| Compound | Space group | Case | Theory | Computed E_gap [eV] |
|---|---|---|---|---|
| Na₂Ti₂Sb₂O | I4/mmm | +2.4% biaxial strain parallel to (001), zero out-of-plane strain | PBE | 0.00 |